PBEsol on HSE06 geometries gives a nearest-neighbor B_In–H_i pair in InP (charge 0, spin 1/2, about C3v symmetry, nucleus: In with 4 P at 2.54 to 2.55 Å, 2.54 Å from the atom with the most spin, mean of 3 alike) (remark: this charge is never the stable one) a Voronoi spin population of the atom of 0.010 electrons.